Computed values

Compound	Space group	Theory	Formation energy [eV/atom]
Mg3TaAu4	P4/mmm	BLYP	-0.48